compound; symmetry; case; functional; remark; result
Au3 Cd1 In3 Pd5 Sn3; P31m; large pair separation; DFT-r2SCAN; doubtful: the cell, or its vacuum, may be too small for this result; interaction energy of the pair (negative for attraction) 0.126 eV
Ge1 Si3; Imm2; -; DFT (LDA); doubtful: it includes the strain energy of another functional's geometry; energy of formation 0.03 eV per atom
Al5 In1 N6; P3m1; C incorporated on the N sublattice (site 4 of 6), sublattice concentration 1/24; DFT-PBEsol; doubtful: the moment doesn't fit the electron count, so bands are partly filled on this k-mesh; "net spin moment of the cell 0.741 μB; largest spin moment on one atom 0.214 μB"
Al2 Li3; R-3m; -; PBE+D3(BJ); -; density of states within about 0.2 eV of the Fermi level 0.198 states/eV per atom